DFT results

Task: estimate the RPBE against the same mixture result for CsSrBr3 (Pnma) (compare: mixture).
Answer: energy above the competing-phase mixture (RPBE) -60 meV/atom

Task: estimate the RPBE against the same mixture result for HfSrRb₂O₄ (P2/c, #13) (compare: mixture).
Answer: energy above the competing-phase mixture (RPBE) 65 meV/atom

Q: What does RPBE against the same mixture give for YLaGe₃ (C222₁, #20) (compare: mixture)?
A: The energy above the competing-phase mixture (RPBE) is 35 meV/atom.

Task: estimate the RPBE against the same mixture result for Rh₂MgH₆ (I4/mmm, #139) (compare: mixture).
Answer: energy above the competing-phase mixture (RPBE) 80 meV/atom

Task: estimate the RPBE against the same mixture result for lanarkite-type MoPb₂O₅ (compare: mixture).
Answer: energy above the competing-phase mixture (RPBE) -40 meV/atom

Task: estimate the RPBE against the same mixture result for VTcB2 (I41md) (compare: mixture).
Answer: energy above the competing-phase mixture (RPBE) -10 meV/atom

Q: What does RPBE against the same mixture give for Zr₃CuS₆ (R3̄, #148) (compare: mixture)?
A: The energy above the competing-phase mixture (RPBE) is 48 meV/atom.

Q: What does RPBE against the same mixture give for In₂Na₂GeS₆ (I4̄2d, #122) (compare: mixture)?
A: The energy above the competing-phase mixture (RPBE) is -46 meV/atom.

Task: estimate the RPBE against the same mixture result for YPtIn (P-62m) (compare: mixture).
Answer: energy above the competing-phase mixture (RPBE) -63 meV/atom

Q: What does RPBE against the same mixture give for CoTiB (P6̄2m, #189) (compare: mixture)?
A: The energy above the competing-phase mixture (RPBE) is -39 meV/atom.

Q: What does RPBE against the same mixture give for Ac₂Ba₃Sb₂Se₃ (R3m, #160) (compare: mixture)?
A: The energy above the competing-phase mixture (RPBE) is 40 meV/atom.

Task: estimate the RPBE against the same mixture result for Ta2NiSi2 (Immm) (compare: mixture).
Answer: energy above the competing-phase mixture (RPBE) -20 meV/atom

Q: What does RPBE against the same mixture give for full-Heusler Pd₂LiSi (compare: mixture)?
A: The energy above the competing-phase mixture (RPBE) is -28 meV/atom.

Q: What does RPBE against the same mixture give for Re₂Hg₃O₈S₂ (R3̄m, #166) (compare: mixture)?
A: The energy above the competing-phase mixture (RPBE) is -97 meV/atom.

Task: estimate the RPBE against the same mixture result for ZnTi(BO3)2 (R-3) (compare: mixture).
Answer: energy above the competing-phase mixture (RPBE) 59 meV/atom

Q: What does RPBE against the same mixture give for Sn₇In₂ (R3̄m, #166) (compare: mixture)?
A: The energy above the competing-phase mixture (RPBE) is 74 meV/atom.